DFT results

Formula	Space group	Method	Phonon energy below which half of the resistivity at 77 K lies [meV]
orthorhombic NbPdSi	Pnma	r2SCAN	15